{"compound": "YZn2SbO6", "space_group": "R3", "method": "SevenNet-0 (machine-learned potential)", "average volume per atom [Å3/atom]": 12.3}
{"compound": "NbMo", "space_group": "Cmmm", "method": "SCAN+rVV10", "average volume per atom [Å3/atom]": 16.5}
{"compound": "LaSr2Ca3", "space_group": "P4/mmm", "method": "DFT-PBEsol", "B_0 [GPa]": 17}
{"compound": "MgCd2ZnTe4", "space_group": "R3m", "method": "HSE03", "calculated VBM–CBM gap [eV]": 1.56}
{"compound": "Mg2CdZn3S6", "space_group": "P3m1", "method": "optB86b-vdW", "m_h* (harmonic average over directions) [m₀]": 0.633}
{"compound": "AgZnAsO4", "space_group": "I-4", "system": "(001) biaxial strain, ε = -0.75%", "method": "DFT-PBEsol", "average volume per atom [Å3/atom]": 14.5}
{"compound": "HfMoCN", "space_group": "P-6", "method": "MACE-MPA-0 (machine-learned potential)", "B_0 [GPa]": 210}
{"compound": "ScCuSSe", "space_group": "C2/m", "method": "DFT-r2SCAN", "calculated VBM–CBM gap [eV]": 1.01}
{"compound": "Si3C", "space_group": "P3m1", "system": "at 5 GPa", "method": "HISS", "density of electronic states g(E) within roughly 0.2 eV on either side of the Fermi level [states/eV per atom]": 0.141}
{"compound": "BaScSiF", "space_group": "P4/nmm", "system": "(100) biaxial strain, ε = -1.5%", "method": "DFT-HSE06", "calculated lowest direct bandgap [eV]": 1.422, "strain-induced change in total energy [meV atom⁻¹]": 3.238, "average in-plane normal stress (+ tensile, − compressive) [GPa]": -1.398}
{"compound": "MgHgSnPbP4", "space_group": "I-4", "method": "PET-MAD-S 1.6 (machine-learned potential)", "ΔE_f [eV/atom]": -0.12}
{"compound": "MgZn3Ge2O8", "space_group": "R-3m", "method": "WC", "ΔE_f [eV/atom]": -1.89}